DFT results

Formula & Space group & System & Theory & Remark & Result \\
\hline
amorphous SiO$_{2}$ surface with an OH density of 4.1 nm⁻² & - & reaction Mo(C6H6)2 → Mo(C6H6)* + C6H6, 1.45 nm² supercell & optB88-vdW//r²SCAN+rVV10 & r2SCAN+rVV10 missed its lab check on barriers; a lower path may exist; a structure isn't fully relaxed; one patch of a glass that a learned potential made; the products lie above the transition state; the slab has a lower form & energy of the transition state with respect to the separated reactants 0.43 eV \\
IrO(CH2CHCHCH2) adsorbed on Ir(111) & - & - & rev-vdW-DF2 & this method missed its lab check & formation energy (reference phases: Ir(s), CH$_{4}$(g), H$_{2}$O(g), H$_{2}$(g)) 4.18 eV \\
bare cubic TaN(100), distorted & - & O atom (in CHO2; bonded to C, and to Ta of the surface; one of 2 alike) of reacted HCOOH (split into CHO2 (on Ta) and H (on N)), coverage 0.65 per nm² & RPBE ΔSCF on r²SCAN+rVV10 geometries & its lab check passed, but had no case like this; the thin slab distorts; the surface is metastable, as it has a lower form; the slab is probably too thin, so it may be 0.4 eV off; other products may be lower & O 1s binding energy (referenced to the Fermi level, calibrated to one measured line) 532.48 eV \\
lone copper adatom at a close-packed step on Cu(100) whose edge has tin in every second site & - & - & transition-state theory on RPBE with r²SCAN+rVV10's prefactor & the same calculation in r2SCAN+rVV10 missed its lab check on barriers; the adatom is metastable, as it's lower once it enters or rearranges the surface; the added element's arrangement is assumed & per-path rate constant for interlayer hopping down the step at 25 °C 110 s⁻¹; per-path rate constant for interlayer hopping down the step at 100 °C 15000 s⁻¹; per-path rate constant for interlayer hopping down the step at 250 °C 4.2e+06 s⁻¹; per-path rate constant for interlayer hopping down the step at 400 °C 9.4e+07 s⁻¹ \\
the aqueous cleavage of the Ga-N bond of Ga(OH)2(H2O)-NHGa(OH)2(H2O) (a cluster model of GaN) by acid hydrolysis with H3O⁺ & - & 3 further explicit waters, etchant at 1 mol/L, hydrolysis & ωB97M-V/C-PCM//B3LYP-D4 & this method missed its lab check; the change with temperature is unreliable; the metal has fewer neighbors than in many solids, so may react far more easily than its film; the metal may hold too few waters; ωB97M-V's barriers on metals are below measured ones; forms with a further bridge, which can be much lower, were left out & log10(k$_{Eyring}$/s⁻¹) per bond at 80 °C with 1 mol/L etchant 4.4; log10(k$_{Eyring}$/s⁻¹) per bond at 160 °C with 1 mol/L etchant 5.3 \\
Si0.5Ge0.5(100)-(2×1), with one H on each dimer atom & - & band of the symmetric C-H stretch of CH3 bonded to Si (3 modes per cell) at the reacting site after the step Si-H* + SiMe3(NMe2) → Si-SiMe3* + HNMe2, 1.2 nm² cell & r²SCAN+rVV10 & not checked against measurements; this method's intensities are noisy on Si and Ge, and weak ones by twofold or more; one random arrangement of the alloy; the product may have lower forms & IR intensity per cell with the field normal to the surface 7.6 km/mol \\
WO2Cl2 adsorbed on Si-terminated tetragonal WSi2(112) & - & - & rev-vdW-DF2 & - & ΔZPE of adsorption 0.02 eV; Bader charge on the adsorbate (net) -1.88 e; work function shift on adsorption at 1 adsorbate per 1.24 nm² 0.49 eV; highest harmonic vibrational frequency of the adsorbate 640 cm-1 \\
beta-Si$_{3}$N$_{4}$ (0001) surface, 6.0 NH$_{2}$/nm² + 6.0 NH/nm² & - & reaction N-H* + InMe3 → N-InMe2* + CH4 (first ligand exchange), 1.50 nm² surface cell & transition-state theory on ωB97M-V//r²SCAN+rVV10 & r2SCAN+rVV10 missed its lab check on barriers & decadic logarithm of the rate per available site in 1/s, from the gas phase over the barrier, at 1 Torr and 100 °C -6.3; decadic logarithm of the rate per available site in 1/s, from the gas phase over the barrier, at 1 Torr and 200 °C -5.1; decadic logarithm of the rate per available site in 1/s, from the gas phase over the barrier, at 1 Torr and 300 °C -4.3; decadic logarithm of the rate per available site in 1/s, from the gas phase over the barrier, at 1 Torr and 400 °C -3.7; log10 of the rate coefficient in s⁻¹ for crossing the barrier out of the adsorbed state at 100 °C -6.3; log10 of the rate coefficient in s⁻¹ for crossing the barrier out of the adsorbed state at 200 °C -2.2 \\
gas-phase electron-impact dissociative ionization e + IrOF → IrO⁺ + F + 2e & - & - & CCSD(T)//ωB97X-D3(BJ) & not checked against measurements; some of this molecule's thresholds have a large triples correction & 0 K thermochemical limit for the reaction 14.78 eV \\
gas-phase dissociation ZnMe2(PMe3) → ZnMe(PMe3) + CH3 & - & - & B2GP-PLYP-D3(BJ)//ωB97X-D3(BJ) & not checked against measurements & BDE(0 K) 3.07 eV \\
amorphous indium zinc oxide (In:Zn = 5:1 in atomic ratio) with interstitial chlorine & - & at a site where it rests at charge -1 as a chloride ion, with Cl bonded to Zn at 2.41 Å, Zn at 2.42 Å, In at 2.83 Å, Fermi level at the conduction band minimum, against ½Cl2 & DFT-HSE06 & a learned potential made the glass; not checked against measurements; one site in one model & energy required to form the defect in charge state -1 -0.82 eV \\
L21 Ni$_{2}$NbGa & - & geometry optimized at the r²SCAN level & LAK & the lattice has imaginary phonons at 295 K in one or more functionals & ρ₀λ product (constant mean free path approximation) 12.5 ×10⁻¹⁶ Ω m² \\
NiSi2 & Fm-3m & interstitial C & r²SCAN + defect scattering theory & not checked against measurements; the real crystal may never be dilute in its defects & Δρ$_{0}$/c in the dilute limit 23.1 μΩ cm per at.% \\
As1 Ga1 & - & Ga vacancy, charge -2, spin 1/2, about C3v symmetry, nucleus: Ga with 4 As at 2.45 to 2.48 Å, 2.45 Å from the atom with the most spin, mean of 3 alike & PBEsol on HSE06 geometries & sensitive to the k-mesh; the isotropic part lacks core polarization & Fermi contact term for ⁶⁹Ga -10.9 MHz; b(⁶⁹Ga) (axial hf term, A∥ = a + 2b) 3.53 MHz \\
unsupported 6-cation-layer slab model of the brookite TiO$_{2}$ (001) surface & - & reference cell for hkl: 9.2 × 5.4 × 5.1 Å, O → NH substitutions per face: 2 per 50 Å² & r²SCAN+rVV10 & not checked against measurements & average surface M–O_3c bond length 1.98 angstrom; mean QTAIM charge of surface O with 3 nearest-neighbour cations -1.17 e \\
NiAl & Pm-3m & in biaxial tension in (111), equal strains in the plane, free along its normal & DFT-PBEsol & not checked against measurements; in r2SCAN an instability sets in before the peak & theoretical strength σ$_{th}$ under biaxial loading (first maximum of true stress vs. strain) 29.8 GPa; biaxial engineering strain ε$_{peak}$ corresponding to the peak stress 18 % \\
breaking of the Si-C bond in a cluster model of SiC or SiCO, Si(OH)$_{3}$-CH$_{2}$SiH$_{3}$, by H2O in the aqueous phase & - & 1 further explicit water, in pure water, direct path with no adduct & PBE0-D3(BJ)/SMD//B3LYP-D4 & this method missed its lab check; the change with temperature is unreliable & base-10 logarithm of the per-bond Eyring rate (s⁻¹) in neat water at 80 °C -16.1; base-10 logarithm of the per-bond Eyring rate (s⁻¹) in neat water at 160 °C -12.1 \\
Si(100)-(2×1), with one Cl on each dimer atom & - & C atom (bonded to H, C and N; one of 2 alike) of intact adsorbed imidazole, coverage 0.85 per nm² & PBEsol ΔSCF on r²SCAN+rVV10 geometries & a bond of the surface opens; less sure, as electrons probably drifted into a level that the hole pulls down & C 1s core-electron binding energy (CEBE) from the adsorbate-free substrate's vacuum level on a scale anchored to one measured line 291.72 eV \\
Ru(CH3C(O)CC(CH3)O)(acac)(CO)2 adsorbed on Ru/Si-terminated CsCl-type RuSi(110) & - & acac: acetylacetonate & r²SCAN+rVV10//rev-vdW-DF2 & the same calculation in rev-vdW-DF2 missed its lab check & formation energy (reference phases: Ru(s), CH$_{4}$(g), H$_{2}$O(g), H$_{2}$(g)) 14.51 eV \\
amorphous HfO$_{2}$ surface with an OH density of 6.7 nm⁻² & - & reaction C3H7O* + H* → iPrOH at a full inhibitor layer of isopropanol (bound by iPrOH + OH* → C3H7O* + H2O; 5.0 per nm²), 1.19 nm² supercell & rev-vdW-DF2//r²SCAN+rVV10 & r2SCAN+rVV10 missed its lab check on layers' densities and losses; one patch of a glass that a learned potential made & activation barrier 0.46 eV; reaction energy with products adsorbed 0.10 eV; reaction energy including product desorption 0.93 eV; ΔE$_{des}$ (gaseous product) 0.83 eV \\
cubic Co1 Si2 & Fm$\bar{3}$m, no. 225 & Ru dopant on a Si site & DFT-PBEsol & not checked against measurements & formation energy above that of the most favorable Ru site, at the Co-rich extreme where the formation energy of a native defect falls to zero 1.15 eV; formation energy above that of the most favorable Ru site, at the Si-rich extreme where the formation energy of a native defect falls to zero 1.84 eV; formation energy relative to the most stable Ru site, at the midpoint of the chemical potential range 1.36 eV \\
surface-fluorinated wurtzite ZnO(10$\bar{1}$0), θ(F) = 11.9 nm⁻² & - & reaction Zn* + 2 F* → Zn vacancy + ZnF2(g) at a top Zn atom (originally bonded to 4 F and 1 O), 1.34 nm² surface cell & rev-vdW-DF2//r²SCAN+rVV10 & not checked against measurements; the surface is metastable, as it has a lower form & desorption energy of the etching product 2.21 eV \\
gas-phase dissociative electron attachment e⁻ + BCl2(NEtMe) → BCl2 + NEtMe⁻ & - & - & B2GP-PLYP-D3(BJ)//ωB97X-D3(BJ) & not checked against measurements & 0 K thermochemical limit for the reaction 4.75 eV \\
an isolated pair of neutral N and Cl atoms & - & lowest electronic state found, head-on collision, by centre-of-mass energy & scalar-relativistic r²SCAN & not checked against measurements & minimum approach distance at an energy of 1000 eV 0.3228 angstrom; minimum approach distance at an energy of 3000 eV 0.1928 angstrom \\
Ru(PhEt)(chd) adsorbed on Ru(10-11) & - & PhEt: ethylbenzene, chd: 1,3-cyclohexadiene & detailed balance with unit sticking on optB88-vdW//rev-vdW-DF2 & the same calculation in rev-vdW-DF2 missed its lab check on binding energies & log10 k$_{des}$ (s⁻¹) at 200 °C -4.0; log10 k$_{des}$ (s⁻¹) at 300 °C -0.2; log10 k$_{des}$ (s⁻¹) at 400 °C 2.5 \\
Mg1 O1 & - & Sn dopant on a Mg site, charge 0, atom: Sn with 6 O at 2.30 to 2.31 Å, part of the defect & DFT-r2SCAN & - & ground-state q$_{Bader}$(Sn) 1.33 e \\
amorphous InGaZnO4 & - & O atom (bonded to 2 In and 1 Ga; 3.03 Å from the defect) at interstitial H (charge +1; as a hydroxyl; nearest metals Ga at 2.3 Å, In at 2.6 Å, Ga at 2.6 Å, Zn at 2.7 Å and Ga at 2.9 Å) & DFT-r2SCAN & not checked against measurements; a learned potential made the glass; without the cell's charged background, about 0.2 eV higher per unit of positive charge; with the core hole its sign may differ & initial-state oxygen 1s core-electron binding energy minus its mean value in the film without defects 0.12 eV; O 1s binding energy shift in the initial-state approximation, relative to the same atom without the defect 0.11 eV \\
Si-terminated HfSi(210) slab with SiI$_{2}$OCH$_{3}$ adsorbed (bulk axes b < c < a) & - & - & RPBE//rev-vdW-DF2 & the same calculation in rev-vdW-DF2 missed its lab check & formation energy relative to CH$_{4}$(g), H$_{2}$O(g), SiH$_{4}$(g), HI(g) and H$_{2}$(g) -1.77 eV \\
ZrB2 & P6/mmm & slip by [0001] on (11-20), between atomic planes 1.58 Å apart & PBEsol on r²SCAN geometries & not checked against measurements & unstable SFE with out-of-plane relaxation only 3644 mJ/m² \\
Cu$_{2}$O(100) model of the Cu native oxide, with 5.6 bridging OH sites per nm² & - & reaction WCl5 → WCl4* + Cl* (with one of the surface's O pulled off it and onto the W, so that the unit has no bond to the surface), 1.43 nm² supercell & rev-vdW-DF2//r²SCAN+rVV10 & r2SCAN+rVV10 missed its lab check on barriers; a lower path may exist & energy of the transition state with respect to the separated reactants -1.30 eV \\
gaseous LaCl3(NHMe2)⁻ & - & doublet, anion of: trichloro(dimethylamine)lanthanum & ωB97X-D3(BJ) & - & shortest La–Cl bond length (central atom to ligand) 2.688 angstrom; maximum centre-to-ligand La–Cl distance 2.757 angstrom; La–N distance 2.707 angstrom; minimum Cl-La-Cl angle 107 degrees; maximum Cl–La–Cl valence angle 144 degrees; Cl-La-N bond angle (min.) 70 degrees \\
SiH3CH2CHCH2 adsorbed on Ni-terminated δ-Ni2Si(100) (axes b < a < c) & - & - & rev-vdW-DF2 & this method missed its lab check on binding energies & harmonic-oscillator adsorption free energy at 10 Pa, 200 °C -1.33 eV; harmonic-oscillator adsorption free energy at 10 Pa, 300 °C -1.02 eV; harmonic-oscillator adsorption free energy at 10 Pa, 400 °C -0.72 eV \\